Calculated properties

compound	space group	system	functional	remark	μ(Ru) [Bohr magnetons]
cubic Cu	#225	solute element Ru at the (111)-oriented free surface, terrace adsorption of atomic Ru, line density 1 per 7.6 Å of step, non-reconstructed (332) vicinal face with close-packed B steps (triangular risers), 11.7 Å terrace width	r2SCAN+rVV10 on rescaled PBEsol geometries	relaxed with another moment than this method's	2.3